Computed values

gas-phase reaction WCl₄I + HI → WCl₃I₂ + HCl
functional: r2SCAN-D4//ωB97X-D3(BJ)
remark: the same calculation in ωB97M-V missed its lab check on activation energies; the saddle lies below the separated products; strong spin-orbit coupling is left out
activation enthalpy at 298 K (from separated reactants, doublet path): 5.4 kJ/mol

the gas-phase ligand exchange Rh(CH2CHCH2)(CO)2 + In(CH3)3 → Rh(CH3)(CO)2 + In(CH2CHCH2)(CH3)2
functional: r2SCAN-D4//ωB97X-D3(BJ)
remark: not checked against measurements; the saddle lies below the separated products
activation enthalpy at 298 K (from separated reactants, singlet path): 27.5 kJ/mol